{"formula": "θ-Al2O3", "case": "V_Al-H_i pair, charge 0, spin 1, on the Al site with 4 O at a mean 1.77 Å, about C1 symmetry, nucleus: O with 3 Al at 1.80 to 1.94 Å, 3.05 Å from the atom with the most spin", "xc": "PBEsol on HSE06 geometries", "a_iso(¹⁷O) [MHz]": -13.9, "electron–nuclear dipolar coupling constant T for ¹⁷O (A∥ = A_iso + 2T) [MHz]": -34.4, "e²qQ/h for ¹⁷O [MHz]": -5.28, "site spin magnetisation (Voronoi-cell integration) [electrons]": 0.434}